Relaxed structures from a DFT study of C on Si's site near the interface of SiO2 on Si(001) (model 3)

They can include metastable forms and reference structures, such as a clean host or a free molecule. Learned potentials proposed many of the starting structures, and made any amorphous part.

A periodic cell (CH12O138Si265), relaxed in HSE06:
416
Lattice="10.8886 10.8886 0 -10.8886 10.8886 0 0.5359 0.1607 30.0152" pbc="T T T"
O -8.011 8.253 0.102
O 2.84 8.169 0.177
O -2.653 13.521 0.174
O -2.565 2.693 0.283
Si -6.876 9.392 0.543
Si 1.695 7.067 0.617
Si 3.95 9.297 0.647
Si -6.468 14.938 0.635
Si 4.434 14.992 0.644
Si 1.728 18.036 0.574
Si 1.288 1.292 0.715
Si -1.715 9.086 0.727
Si 1.308 12.152 0.706
Si -3.732 12.365 0.696
Si -3.405 7.367 0.772
Si 7.262 12.433 0.802
Si -1.534 14.599 0.774
Si -3.429 18.25 0.794
Si -1.732 19.976 0.767
Si -1.456 3.765 0.865
Si 2.855 16.327 1.83
Si 2.851 5.381 1.854
Si -5.285 8.233 1.901
Si -8.036 10.926 1.942
Si -2.564 5.51 1.992
Si 0.108 8.184 1.963
Si 5.59 8.195 1.967
Si -2.591 10.832 2.047
Si 2.837 10.905 1.981
Si -2.576 16.364 1.962
Si 0.127 19.091 1.957
Si 8.317 10.828 2.121
Si 0.027 13.499 2.119
Si -5.207 13.614 2.063
Si 5.679 13.637 2.074
Si 0.058 2.612 2.192
Si -6.644 6.789 3.237
Si 1.504 4.079 3.329
Si 4.235 6.742 3.269
Si 1.461 9.549 3.344
Si -9.409 9.571 3.328
Si -6.663 12.259 3.334
Si 4.229 12.259 3.337
Si 1.483 14.979 3.267
Si -1.154 17.65 3.342
Si -3.909 4.156 3.408
Si -1.162 6.782 3.379
Si -4.031 9.566 3.387
Si 6.85 9.556 3.422
Si -3.908 15.025 3.398
Si -1.262 12.15 3.475
Si 9.645 12.149 3.53
Si 2.858 8.138 4.636
Si -8.022 8.155 4.625
Si 0.174 5.426 4.738
Si -5.329 5.482 4.711
Si -2.602 8.165 4.681
Si -8.026 13.617 4.702
Si -2.586 13.61 4.748
Si 2.843 13.63 4.665
Si -5.324 16.338 4.726
Si 0.175 16.308 4.717
Si -2.59 19.032 4.672
Si -2.592 2.733 4.762
Si -10.723 10.839 4.812
Si 0.136 10.842 4.789
Si -5.345 10.918 4.756
Si 5.537 10.921 4.772
Si 4.201 14.988 6.049
Si 1.529 17.697 6.044
Si -1.201 4.071 6.095
Si -3.954 6.823 6.073
Si 1.526 6.807 6.066
Si -6.703 9.513 6.055
Si -1.256 9.495 6.099
Si 4.178 9.507 6.057
Si -9.379 12.257 6.095
Si -3.967 12.273 6.1
Si 1.496 12.261 6.065
Si 6.918 12.276 6.108
Si -6.675 14.974 6.08
Si -1.198 14.954 6.081
Si -3.946 17.698 6.07
Si -1.246 20.37 6.093
Si -2.587 5.44 7.419
Si 2.866 5.451 7.449
Si 0.131 8.143 7.426
Si -5.325 8.181 7.433
Si 5.566 8.175 7.426
Si -8.04 10.876 7.438
Si -2.601 10.893 7.446
Si 2.834 10.882 7.421
Si 8.293 10.888 7.438
Si 5.557 13.64 7.436
Si -2.58 16.318 7.417
Si 2.863 16.344 7.436
Si 0.139 19.022 7.422
Si 0.142 2.711 7.464
Si -5.318 13.627 7.451
Si 0.142 13.598 7.454
Si 1.505 4.078 8.802
Si -1.222 6.784 8.782
Si 4.224 6.817 8.814
Si -3.977 9.547 8.801
Si 1.47 9.524 8.785
Si 6.913 9.544 8.794
Si -1.237 12.247 8.819
Si 9.65 12.242 8.818
Si -6.683 12.255 8.777
Si 4.195 12.262 8.762
Si -3.939 14.977 8.801
Si 1.505 14.968 8.792
Si 6.939 14.982 8.794
Si -1.216 17.666 8.779
Si 4.219 17.704 8.812
Si 1.475 20.404 8.786
Si 0.134 5.426 10.149
Si -2.602 8.149 10.11
Si 5.542 10.932 10.137
Si 0.138 16.31 10.149
Si -2.6 19.034 10.103
Si 2.837 8.185 10.162
Si -5.341 10.927 10.153
Si 0.126 10.873 10.166
Si -8.016 13.61 10.158
Si -2.6 13.616 10.186
Si 2.87 13.612 10.154
Si 8.28 13.616 10.177
Si -5.29 16.339 10.163
Si 5.594 16.341 10.163
Si 2.837 19.067 10.168
Si 0.128 21.757 10.163
Si -1.223 4.088 11.526
Si -3.931 6.813 11.518
Si 1.496 6.776 11.508
Si 6.96 6.814 11.517
Si -1.268 9.494 11.48
Si 9.62 9.491 11.475
Si -6.705 9.583 11.511
Si 4.183 9.591 11.504
Si -9.374 12.236 11.498
Si 1.513 12.241 11.5
Si -4.013 12.285 11.542
Si 6.867 12.287 11.534
Si -6.645 14.973 11.52
Si -1.216 14.977 11.534
Si 4.242 14.972 11.52
Si 1.497 17.658 11.514
Si 0.163 2.704 12.834
Si 0.067 8.095 12.826
Si -5.317 8.218 12.805
Si 5.571 8.224 12.797
Si -2.674 10.838 12.803
Si 8.208 10.837 12.79
Si 0.167 13.594 12.845
Si 0.063 18.979 12.823
Si 2.904 5.447 12.875
Si -2.575 5.452 12.905
Si -8.045 10.921 12.934
Si 2.845 10.927 12.935
Si -2.574 16.342 12.907
Si 2.909 16.331 12.883
Si -5.335 13.662 12.978
Si 5.55 13.663 12.981
Si 9.597 12.197 14.04
Si 1.427 9.449 14.122
Si -1.289 12.203 14.056
Si 1.426 20.328 14.119
Si 1.551 4.049 14.202
Si 4.271 6.893 14.184
Si -4.012 9.523 14.243
Si 6.873 9.528 14.238
Si 1.558 14.936 14.214
Si 4.278 17.773 14.196
Si -1.238 6.794 14.313
Si -3.931 15.051 14.327
Si 6.959 15.052 14.328
Si -1.242 17.685 14.317
Si -6.701 12.296 14.368
Si 4.185 12.3 14.378
Si -0.016 10.757 15.389
Si 10.871 10.754 15.375
Si 2.81 8.177 15.506
Si -2.521 13.562 15.507
Si 8.376 13.559 15.494
Si 2.81 19.059 15.507
Si 0.207 5.389 15.56
Si 5.752 5.767 15.637
Si -2.651 8.183 15.638
Si 8.23 8.191 15.638
Si 0.208 16.279 15.559
Si 3.021 2.97 15.742
Si -5.129 5.761 15.657
Si -5.317 10.901 15.665
Si 5.573 10.904 15.668
Si 3.023 13.86 15.767
O 1.035 0.887 16.102
O 1.029 11.761 16.149
Si -0.797 3.654 16.75
Si 4.199 4.631 16.841
Si -0.799 14.55 16.75
Si 1.776 6.563 16.864
Si -6.892 9.625 16.877
Si 3.995 9.632 16.881
Si -1.51 9.754 16.886
Si 9.378 9.76 16.886
Si -3.635 12.047 16.909
Si 7.26 12.056 16.901
Si 4.207 15.519 16.87
Si 1.776 17.448 16.867
Si 0.799 2.02 17.235
O 2.315 2.612 17.233
Si -3.985 7.133 17.276
Si 6.879 7.137 17.26
Si 0.787 12.916 17.258
O 2.306 13.505 17.254
O 2.997 5.61 17.398
O -2.555 10.913 17.413
O 8.334 10.92 17.413
O 2.999 16.502 17.41
H -7.807 10.56 17.587
H 3.077 10.571 17.58
H -1.235 4.056 18.099
O -5.886 14.899 18.111
H -1.221 14.958 18.101
O 1.049 7.208 18.169
O -0.911 8.995 18.21
O -4.143 12.904 18.203
O 6.762 12.932 18.185
O 5.009 14.918 18.152
O 1.04 18.093 18.165
O -0.915 19.886 18.21
Si -5.523 8.545 18.387
Si 5.336 8.533 18.404
O 0.289 1.249 18.561
O 0.25 12.187 18.597
Si -0.279 7.688 18.938
Si -4.599 14.304 18.869
Si 6.308 14.314 18.888
O -3.358 15.356 18.909
Si -0.289 18.572 18.932
O -3.35 4.488 18.956
O -1.339 6.454 18.971
O -1.356 17.342 18.953
Si -2.929 16.92 19.131
Si -2.91 6.047 19.186
O -4.934 9.843 19.225
O 5.945 9.81 19.259
O -6.1 7.528 19.549
O 4.718 7.521 19.551
Si 0.021 1.232 20.148
Si 0.015 12.16 20.191
O 0.169 8.147 20.422
O -5.086 14.029 20.368
O 5.85 13.991 20.384
O 0.162 19.019 20.418
O 9.325 12.043 20.522
O -1.558 12.118 20.619
O 0.654 2.591 20.712
Si -5.256 10.425 20.707
O -10.185 10.767 20.735
O 0.683 10.786 20.743
O -3.199 17.222 20.718
O -3.134 6.35 20.785
Si 5.645 10.374 20.753
O -6.244 11.698 20.75
O 4.683 11.665 20.82
O 0.691 13.498 20.751
O 3.235 2.97 21.073
O 3.282 13.833 21.073
Si -6.304 7.69 21.153
Si 4.531 7.651 21.162
Si -6.186 13.24 21.238
O -3.865 10.91 21.336
Si 4.749 13.22 21.267
O 1.546 4.961 21.428
Si 0.029 9.444 21.374
O 7.051 10.827 21.375
Si 0.063 20.313 21.38
O 3.01 7.253 21.533
O -5.981 9.233 21.536
O 1.636 15.847 21.465
O 3.07 18.146 21.499
Si 1.754 3.347 21.607
O 4.907 9.179 21.568
O -1.558 9.698 21.595
Si 8.601 11.104 21.638
Si 1.817 14.23 21.632
O 9.376 9.687 21.652
Si -2.318 11.122 21.662
O -5.328 6.749 22.018
O 5.494 6.658 21.988
Si -3.838 6.179 22.246
Si -3.889 16.999 22.172
Si 2.26 6.079 22.354
Si 2.382 16.966 22.359
O -3.9 15.44 22.63
O -3.878 4.62 22.713
O 0.742 9.185 22.788
O -5.651 13.399 22.76
O 5.282 13.421 22.782
O 0.816 20.035 22.772
O 1.479 2.833 23.111
O 8.738 11.809 23.073
O 1.566 13.718 23.138
O 3.379 5.238 23.167
O -2.223 11.702 23.155
O 3.538 16.163 23.153
O 1.227 6.71 23.419
O -3.161 7.051 23.445
O -3.181 17.843 23.362
O 1.406 17.593 23.472
Si -4.673 14.386 23.594
Si 6.249 14.402 23.635
H 1.936 3.234 23.853
H 1.991 14.16 23.877
Si 0.636 8.107 23.982
Si 0.685 18.95 23.957
O -0.85 18.598 24.212
O -0.892 7.902 24.406
O -3.658 13.471 24.449
Si 8.117 12.085 24.527
O 7.264 13.459 24.463
Si -2.814 12.099 24.592
O -5.558 15.243 24.645
Si 3.906 5.096 24.671
O 5.354 15.21 24.713
Si 3.972 16.028 24.691
Si -2.286 18.099 24.686
Si -2.333 7.342 24.817
O 7.196 10.811 24.978
O -3.75 10.905 25.187
O 4.045 6.559 25.318
O 1.454 8.632 25.252
O 1.33 19.529 25.3
O 2.788 4.166 25.393
O 2.763 15.171 25.357
O 4.164 17.482 25.353
O 9.375 12.309 25.518
O -1.525 12.359 25.527
O -2.147 16.705 25.515
O -2.158 5.913 25.58
O 8.008 8.376 25.65
O -2.994 8.461 25.819
O 5.493 8.761 25.785
O -5.487 8.909 25.95
H -8.002 10.525 25.934
H 2.932 10.571 25.911
Si 6.918 9.536 25.953
O 0.85 2.598 26.238
Si -4.062 9.656 26.175
O 0.818 13.58 26.18
Si 4.571 7.59 26.446
Si 2.212 9.411 26.445
Si -6.336 7.645 26.522
Si -8.749 9.389 26.48
Si -0.683 2.21 26.648
Si 2.085 14.465 26.642
Si 2.148 3.448 26.69
Si -0.677 13.129 26.651
O -1.467 3.612 26.924
Si -1.846 5.193 26.995
O -1.469 14.509 26.988
Si -1.865 16.084 26.983
O 3.284 8.346 27.08
O 3.182 19.176 27.103
O -7.6 13.369 27.319
O 3.201 13.516 27.311
O 5.388 6.666 27.509
O 1.135 9.934 27.538
O 6.958 10.148 27.459
O -5.395 14.824 27.468
O 5.409 15.006 27.453
O -5.46 6.794 27.601
O 1.092 20.833 27.584
O 1.745 4.61 27.731
O -0.568 5.969 27.652
O -4.031 10.267 27.716
O 1.672 15.627 27.671
O -0.638 16.931 27.651
O 5.411 12.307 27.776
O -3.217 16.252 27.848
O -3.193 5.356 27.876
O -5.364 12.117 27.861
O -0.486 12.061 27.864
O 10.333 12.057 27.891
Si 4.634 13.698 28.026
Si -6.176 13.526 28.074
Si -4.804 16.211 28.1
Si 6.108 16.307 28.141
Si 6.181 11.087 28.523
Si 0.658 5.449 28.583
Si 0.177 10.743 28.557
Si 11.016 10.757 28.593
C -4.757 11.088 28.584
Si 0.594 16.411 28.574
O -0.928 9.72 29.168
O 9.917 9.731 29.209
O -5.751 10.325 29.198
O 1.449 6.66 29.298
O 5.122 10.163 29.327
O 1.401 17.599 29.314
H -3.147 7.275 29.358
H -3.195 18.182 29.379
O -3.863 11.61 29.498
O 7.232 11.783 29.522
O 0.002 4.445 29.648
O -6.425 13.895 29.629
O 4.429 14.013 29.601
O -0.059 15.351 29.596
H 2.343 2.395 29.734
H 2.403 13.24 29.736
O -5.096 16.155 29.699
O 5.85 16.207 29.744
O -9.941 11.236 29.896
O 0.998 11.2 29.867

A periodic cell (CH12O138Si265, charge -1, net moment 1 μB), relaxed in HSE06:
416
Lattice="10.8886 10.8886 0 -10.8886 10.8886 0 0.5359 0.1607 30.0152" pbc="T T T"
Si -6.972 9.537 0
O 2.826 8.219 0.188
O -2.624 13.742 0.178
O -2.532 2.707 0.286
Si -3.942 12.791 0.495
Si 1.706 18.095 0.457
Si 1.285 1.319 0.628
Si 1.662 7.136 0.635
Si 4.436 15.014 0.609
O -5.717 8.812 0.699
Si -1.729 9.13 0.718
Si 3.948 9.33 0.661
Si 1.301 12.18 0.705
Si -6.528 15.018 0.706
Si -3.231 7.261 0.818
Si 7.281 12.46 0.798
Si -1.472 14.727 0.794
Si -3.44 18.282 0.805
Si -1.74 19.992 0.758
Si -1.387 3.741 0.873
Si -7.942 10.978 1.712
Si -2.792 10.97 1.785
Si 2.854 16.38 1.762
Si 2.819 5.473 1.89
Si 0.143 19.122 1.913
Si -2.438 5.456 2.048
Si -5.058 8.074 1.997
Si 5.587 8.231 1.982
Si 0.096 8.267 1.984
Si 2.843 10.95 1.984
Si -2.542 16.448 1.998
Si 8.331 10.854 2.115
Si 0.032 13.542 2.115
Si 5.699 13.68 2.057
Si 0.119 2.602 2.181
Si -5.22 13.793 2.166
Si -6.624 6.772 3.223
Si -9.317 9.625 3.189
Si 1.501 15.026 3.239
Si 1.515 4.106 3.333
Si 4.225 6.8 3.296
Si -1.372 12.169 3.337
Si -6.64 12.277 3.256
Si 4.246 12.303 3.327
Si -3.876 4.164 3.413
Si -1.108 6.817 3.41
Si -3.969 9.631 3.355
Si 1.464 9.606 3.357
Si 6.862 9.592 3.422
Si -1.12 17.722 3.354
Si 9.679 12.162 3.515
Si -3.875 15.139 3.459
Si -7.995 8.193 4.565
Si 2.853 13.675 4.648
Si -5.309 5.486 4.709
Si -2.565 8.216 4.671
Si 2.858 8.194 4.655
Si -10.654 10.843 4.745
Si -5.335 10.947 4.71
Si 0.067 10.909 4.717
Si -8.002 13.618 4.666
Si -2.577 13.643 4.724
Si 0.195 16.343 4.704
Si -2.572 19.081 4.681
Si -2.562 2.738 4.76
Si 0.204 5.446 4.762
Si 5.57 5.529 4.76
Si 5.547 10.959 4.768
Si -3.942 6.863 6.047
Si -6.684 9.538 6.02
Si 1.464 12.303 6.015
Si 1.556 17.738 6.011
Si -1.191 4.094 6.096
Si 1.548 6.835 6.08
Si -1.234 9.534 6.093
Si 4.186 9.553 6.064
Si -9.36 12.276 6.068
Si -3.965 12.303 6.072
Si 6.939 12.296 6.108
Si -6.659 14.99 6.061
Si -1.183 14.979 6.062
Si 4.218 15.005 6.051
Si -3.933 17.759 6.092
Si -1.196 20.409 6.067
Si -2.585 5.469 7.404
Si 2.886 5.465 7.444
Si -5.319 8.207 7.414
Si 0.144 8.174 7.423
Si 5.574 8.223 7.44
Si -8.025 10.893 7.414
Si -2.601 10.922 7.427
Si 2.812 10.925 7.393
Si 8.325 10.909 7.425
Si -5.306 13.648 7.439
Si 0.148 13.632 7.445
Si 5.57 13.656 7.434
Si -2.571 16.342 7.404
Si 2.877 16.377 7.418
Si 0.159 19.042 7.406
Si 0.156 2.724 7.45
Si 4.19 12.284 8.748
Si 1.516 4.095 8.792
Si -1.217 6.809 8.771
Si 4.238 6.837 8.811
Si -3.971 9.569 8.787
Si 1.48 9.552 8.778
Si 6.936 9.577 8.794
Si -6.673 12.271 8.762
Si -1.233 12.271 8.804
Si 9.665 12.264 8.815
Si -3.929 14.998 8.79
Si 1.517 14.998 8.779
Si 6.947 15.007 8.787
Si -1.202 17.685 8.765
Si 4.23 17.728 8.802
Si 1.49 20.423 8.773
Si 0.138 5.442 10.136
Si -2.6 8.168 10.101
Si -5.338 10.941 10.144
Si 5.545 10.955 10.127
Si -8.009 13.622 10.148
Si 2.873 13.636 10.146
Si 0.145 16.328 10.143
Si -2.589 19.048 10.096
Si 2.843 8.204 10.154
Si 0.126 10.893 10.157
Si -2.595 13.632 10.18
Si 8.285 13.635 10.17
Si -5.28 16.354 10.158
Si 5.597 16.358 10.158
Si 2.843 19.082 10.162
Si 0.138 21.77 10.154
Si -1.218 4.103 11.519
Si -3.927 6.828 11.512
Si 1.499 6.791 11.499
Si 6.969 6.826 11.512
Si -1.265 9.509 11.474
Si 9.629 9.503 11.47
Si -6.699 9.595 11.506
Si 4.192 9.605 11.498
Si -9.366 12.248 11.49
Si -4.009 12.296 11.536
Si 1.515 12.258 11.491
Si 6.868 12.304 11.531
Si -6.64 14.985 11.513
Si -1.21 14.99 11.528
Si 4.245 14.987 11.518
Si 1.501 17.672 11.514
Si 0.165 2.712 12.824
Si 0.067 8.105 12.821
Si -5.317 8.225 12.803
Si 5.574 8.232 12.791
Si -2.675 10.846 12.802
Si 8.211 10.846 12.786
Si 0.166 13.601 12.843
Si 0.063 18.989 12.826
Si -2.575 5.462 12.899
Si 2.905 5.456 12.867
Si -8.044 10.929 12.93
Si 2.845 10.939 12.927
Si -2.571 16.349 12.904
Si 2.907 16.337 12.885
Si -5.336 13.668 12.974
Si 5.546 13.672 12.984
Si 9.604 12.203 14.039
Si 1.428 9.458 14.118
Si -1.29 12.208 14.057
Si 1.427 20.338 14.12
Si 1.552 4.054 14.193
Si 4.272 6.9 14.179
Si -4.013 9.526 14.243
Si 6.876 9.531 14.235
Si 1.557 14.934 14.218
Si 4.277 17.777 14.195
Si -1.238 6.799 14.31
Si -3.931 15.054 14.321
Si 6.96 15.057 14.324
Si -1.245 17.689 14.319
Si -6.701 12.298 14.367
Si 4.177 12.306 14.384
Si -0.026 10.752 15.39
Si 10.865 10.753 15.383
Si 2.81 8.183 15.504
Si -2.531 13.56 15.509
Si 8.376 13.562 15.49
Si 2.804 19.06 15.505
Si 0.205 5.386 15.554
Si 5.747 5.763 15.632
Si -2.661 8.175 15.64
Si 8.214 8.183 15.645
Si 0.2 16.274 15.558
Si 3.013 2.969 15.738
Si -5.139 5.752 15.657
Si -5.324 10.897 15.667
Si 5.571 10.902 15.664
Si 2.999 13.847 15.791
O 1.019 0.87 16.145
O 1.009 11.75 16.172
Si -0.799 3.653 16.752
Si 4.193 4.628 16.832
Si -0.812 14.548 16.755
Si 1.772 6.563 16.855
Si -6.896 9.615 16.881
Si 3.999 9.63 16.887
Si -1.521 9.743 16.889
Si 9.366 9.75 16.886
Si -3.644 12.041 16.912
Si 7.258 12.054 16.892
Si 4.194 15.512 16.874
Si 1.767 17.444 16.861
O 2.309 2.616 17.231
Si 0.795 2.019 17.263
Si -3.991 7.117 17.279
Si 6.864 7.12 17.273
Si 0.753 12.9 17.283
O 2.273 13.494 17.277
O 2.994 5.612 17.389
O -2.564 10.906 17.414
O 8.331 10.92 17.41
O 2.992 16.503 17.409
H -7.807 10.55 17.596
H 3.08 10.573 17.579
H -1.247 4.067 18.093
O -5.894 14.892 18.101
H -1.24 14.966 18.1
O 1.04 7.201 18.16
O -0.921 8.983 18.213
O -4.156 12.892 18.209
O 6.749 12.927 18.173
O 4.999 14.92 18.159
O 1.022 18.084 18.156
O -0.928 19.877 18.211
Si -5.53 8.525 18.391
Si 5.316 8.508 18.421
O 0.305 1.277 18.61
O 0.175 12.157 18.605
Si -0.286 7.674 18.938
Si -4.622 14.288 18.878
Si 6.292 14.3 18.891
O -3.377 15.336 18.928
Si -0.305 18.558 18.929
O -3.363 4.47 18.97
O -1.347 6.44 18.97
O -1.374 17.33 18.952
Si -2.943 16.899 19.149
Si -2.916 6.029 19.192
O -4.951 9.824 19.232
O 5.949 9.763 19.288
O -6.098 7.498 19.55
O 4.666 7.501 19.554
Si 0.009 1.21 20.193
Si -0.017 12.126 20.21
O 0.168 8.119 20.422
O -5.133 14.009 20.366
O 5.826 13.953 20.378
O 0.155 18.992 20.413
O 9.305 11.996 20.532
Si -5.273 10.396 20.719
O 0.664 10.751 20.745
O -1.568 12.096 20.722
O 0.693 13.467 20.713
O -3.198 17.19 20.74
O 0.613 2.553 20.817
O -3.135 6.33 20.791
Si 5.641 10.322 20.784
O -10.2 10.733 20.758
O 4.678 11.614 20.832
O -6.26 11.668 20.768
O -7.691 13.813 21.107
O 3.277 13.777 21.112
Si -6.305 7.649 21.156
Si 4.502 7.599 21.172
O -3.879 10.872 21.344
Si -6.214 13.213 21.257
Si 4.748 13.169 21.279
Si 0.018 9.407 21.386
O 7.04 10.784 21.417
O 1.615 15.804 21.438
Si 0.051 20.272 21.393
O 1.516 4.923 21.491
O -5.995 9.195 21.539
O 3.072 18.089 21.493
O 2.985 7.21 21.568
O 4.903 9.12 21.591
O -1.572 9.645 21.594
Si 1.798 14.188 21.627
Si 1.733 3.311 21.688
O 9.362 9.639 21.66
Si -2.341 11.06 21.721
Si 8.594 11.06 21.662
O 5.466 6.575 21.957
O -5.33 6.707 22.021
Si -3.912 16.944 22.184
Si -3.836 6.145 22.255
Si 2.379 16.904 22.343
Si 2.238 6.043 22.411
O -3.891 15.383 22.637
O -3.869 4.582 22.709
O 0.726 9.157 22.804
O -5.667 13.374 22.771
O 5.323 13.355 22.779
O 0.797 19.969 22.781
O 8.766 11.764 23.091
O 1.49 13.672 23.119
O 3.523 16.046 23.101
O 1.49 2.805 23.196
O 3.354 5.195 23.212
O -2.298 11.535 23.252
O -3.256 17.811 23.386
O 1.193 6.692 23.457
O -3.163 7.015 23.453
O 1.433 17.537 23.476
Si -4.677 14.341 23.617
Si 6.279 14.35 23.632
H 1.948 3.195 23.947
H 1.931 14.065 23.878
Si 0.609 8.095 24.017
Si 0.653 18.867 23.953
O -0.876 18.455 24.139
O -0.929 7.932 24.441
O -3.689 13.386 24.46
O 7.307 13.431 24.469
Si 8.187 12.07 24.559
Si 3.927 15.887 24.646
Si 3.918 5.06 24.712
Si -2.881 12.003 24.677
O 5.35 15.146 24.691
O -5.531 15.23 24.657
Si -2.315 18.038 24.687
Si -2.357 7.316 24.84
O 7.272 10.798 25.039
O 4.068 6.554 25.289
O 1.438 8.616 25.281
O 2.744 14.978 25.285
O 3.998 17.33 25.332
O 1.22 19.457 25.325
O -3.828 10.853 25.35
O 2.84 4.126 25.46
O 9.476 12.341 25.498
O -2.211 16.646 25.52
O -2.125 5.883 25.572
O -5.59 8.727 25.647
O -1.578 12.291 25.582
O 8.066 8.356 25.653
O -3.085 8.386 25.85
O 5.554 8.708 25.84
H -8.08 10.471 25.832
H 2.992 10.51 25.881
Si 6.97 9.505 25.992
Si -4.254 9.506 26.163
O 0.787 13.496 26.193
O 0.964 2.58 26.381
Si -6.418 7.546 26.403
Si 2.09 20.241 26.443
Si 4.607 7.526 26.463
Si 2.254 9.378 26.452
Si 2.063 14.38 26.625
Si -0.593 2.217 26.672
Si -0.714 13.08 26.681
Si 2.295 3.437 26.837
O -1.409 3.607 26.932
Si -1.823 5.177 26.999
O -1.479 14.475 26.997
Si -1.892 16.047 26.994
O 3.157 19.142 27.03
O 3.317 8.303 27.082
O 3.18 13.466 27.34
O 5.384 14.972 27.419
O 5.381 6.536 27.491
O -5.483 6.752 27.482
O 1.211 9.962 27.549
O 6.996 10.124 27.497
O -7.447 13.479 27.517
O -5.266 14.653 27.613
O 1.669 15.606 27.588
O -0.635 16.906 27.589
O 1.098 20.819 27.586
O 1.781 4.688 27.742
O -0.579 5.981 27.679
O -4.6 9.883 27.745
O -3.208 5.322 27.831
O 5.422 12.285 27.759
O -0.502 12.027 27.902
O 10.321 12.033 27.899
O -3.196 16.253 27.907
O -6.077 11.652 27.996
Si 4.629 13.666 28.021
Si -4.79 16.099 28.147
Si 6.09 16.288 28.075
Si -5.942 13.324 28.408
C -5.63 10.491 28.471
Si 6.203 11.086 28.53
Si 0.615 16.422 28.5
Si 0.676 5.48 28.591
Si 0.212 10.722 28.567
Si 11.01 10.736 28.594
O -0.871 9.659 29.141
O 9.901 9.709 29.189
O -4.354 12.879 29.216
O 1.416 17.634 29.194
O 1.414 6.717 29.328
O 5.138 10.179 29.342
H -3.125 7.175 29.442
H -3.205 18.187 29.395
O 7.242 11.812 29.52
H 2.183 2.401 29.567
O 4.452 13.992 29.598
O 0.018 15.425 29.605
O 0.034 4.459 29.654
H 2.392 13.251 29.717
O -5.111 16.176 29.745
O 5.821 16.223 29.677
O -6.588 13.967 29.81
O -7.606 8.511 29.912
O -9.977 11.197 29.925
O 1.001 11.201 29.89
